Q: What does PET-MAD-S 1.6 (machine-learned potential) give for ordered HgS₀.₂₅Se₀.₂₅Te₀.₅ (space group Cm) (remark: without LO-TO splitting)?
A: The highest phonon wavenumber at q = 0 (without LO–TO splitting) is 239 cm^-1.

Task: estimate the PBE+D3(BJ) result for Mo4Se5Te3 (space group Pm) (-0.5% biaxial strain in the (001) plane) (remark: without LO-TO splitting).
Answer: highest phonon wavenumber at q = 0 (without LO–TO splitting) 332 cm^-1

Q: What does PBE give for LiBaGaF₆ (space group P312) (remark: without LO-TO splitting)?
A: The highest phonon wavenumber at q = 0 (without LO–TO splitting) is 503 cm^-1.

Task: estimate the LDA result for CdZnAsI (space group R3m) (-3% biaxial strain in the (0001) plane) (remark: without LO-TO splitting).
Answer: highest phonon wavenumber at q = 0 (without LO–TO splitting) 279 cm^-1

Task: estimate the PET-OMat-S+D3(BJ) (machine-learned potential) result for half-Heusler HfPtGe (remark: without LO-TO splitting).
Answer: highest phonon wavenumber at q = 0 (without LO–TO splitting) 180 cm^-1

Q: What does RPBE give for YPtBi (space group F-43m) (+2% uniaxial strain along [111]) (remark: without LO-TO splitting)?
A: The highest phonon wavenumber at q = 0 (without LO–TO splitting) is 148 cm^-1.

Q: What does SevenNet-l3i5 (machine-learned potential) give for PbTiO2Te (space group P4/mmm) (remark: without LO-TO splitting)?
A: The highest phonon wavenumber at q = 0 (without LO–TO splitting) is 295 cm^-1.

Q: What does MACE-MPA-0+D3(BJ) (machine-learned potential) give for LuGaAl2O6 (space group R3) (remark: without LO-TO splitting)?
A: The highest phonon wavenumber at q = 0 (without LO–TO splitting) is 700 cm^-1.

Task: estimate the Stillinger-Weber (force field) result for ordered Cd₀.₅Hg₀.₅Se₀.₅Te₀.₅ (space group P3m1) (remark: without LO-TO splitting).
Answer: highest phonon wavenumber at q = 0 (without LO–TO splitting) 241 cm^-1

Task: estimate the MACE-MPA-0 (machine-learned potential) result for GaPO₄ (space group I4̄) (remark: without LO-TO splitting).
Answer: highest phonon wavenumber at q = 0 (without LO–TO splitting) 1008 cm^-1

Q: What does PET-OMat-S+D3(BJ) (machine-learned potential) give for CdZnTe2 (space group P3m1) (remark: without LO-TO splitting)?
A: The highest phonon wavenumber at q = 0 (without LO–TO splitting) is 177 cm^-1.

Q: What does vdW-DF give for CuAu-ordered Ga₀.₅Al₀.₅N (remark: without LO-TO splitting)?
A: The highest phonon wavenumber at q = 0 (without LO–TO splitting) is 662 cm^-1.

Task: estimate the r2SCAN result for MoSi2-type Hf₂Cu (space group I4/mmm) (+0.8% biaxial strain in the (001) plane) (remark: without LO-TO splitting).
Answer: highest phonon wavenumber at q = 0 (without LO–TO splitting) 163 cm^-1

Task: estimate the PET-OMat-S (machine-learned potential) result for La₂RuAlO₆ (space group P4/mmm) (remark: without LO-TO splitting).
Answer: highest phonon wavenumber at q = 0 (without LO–TO splitting) 725 cm^-1

Q: What does PBE give for a sheet of GaAs (remark: without LO-TO splitting)?
A: The highest phonon wavenumber at q = 0 (without LO–TO splitting) is 302 cm^-1.

Q: What does MACE-MPA-0 (machine-learned potential) give for Si2N2O (space group Cmc21) (remark: without LO-TO splitting)?
A: The highest phonon wavenumber at q = 0 (without LO–TO splitting) is 1030 cm^-1.

Task: estimate the PBEsol result for HfVS₄ (space group P2₁/m) (remark: without LO-TO splitting).
Answer: highest phonon wavenumber at q = 0 (without LO–TO splitting) 359 cm^-1

Q: What does SevenNet-l3i5 (machine-learned potential) give for YSc₄AlN₆ (space group C2) (remark: without LO-TO splitting)?
A: The highest phonon wavenumber at q = 0 (without LO–TO splitting) is 657 cm^-1.

Q: What does PBE give for Ti₃W₃Al₂C₄ (space group P3̄m1) (remark: without LO-TO splitting)?
A: The highest phonon wavenumber at q = 0 (without LO–TO splitting) is 707 cm^-1.

Task: estimate the PET-MAD-S 1.6 (machine-learned potential) result for Pb₃Zn₃S₂Se₄ (space group P4mm) (remark: without LO-TO splitting).
Answer: highest phonon wavenumber at q = 0 (without LO–TO splitting) 336 cm^-1

Q: What does PBEsol give for ordered Hf₀.₅Zr₀.₅O₂ (space group P4̄m2) (-1.6% biaxial strain in the (001) plane) (remark: without LO-TO splitting)?
A: The highest phonon wavenumber at q = 0 (without LO–TO splitting) is 690 cm^-1.

Q: What does PBE give for dhcp Pd (space group P6₃/mmc) (remark: without LO-TO splitting)?
A: The highest phonon wavenumber at q = 0 (without LO–TO splitting) is 212 cm^-1.

Q: What does PBE+D4 give for anti-Ruddlesden-Popper Ca₄Sb₂O (space group I4/mmm) (-1% biaxial strain in the (001) plane) (remark: without LO-TO splitting)?
A: The highest phonon wavenumber at q = 0 (without LO–TO splitting) is 359 cm^-1.

Task: estimate the PBE+D3(BJ) result for PbSnPAs (space group R3m) (remark: without LO-TO splitting).
Answer: highest phonon wavenumber at q = 0 (without LO–TO splitting) 359 cm^-1